Simulation summary

Formula  Case  Functional  Sr-N distance (centre to ligand) [Å]  Intrinsic atomic orbital charge on the central Sr [e]  Bader charge on the central Sr [e]
gaseous Sr(iPr-fmd)2  iPr-fmd: N,N'-diisopropylformamidinato  PBE0-D3(BJ)  2.483  1.77  1.64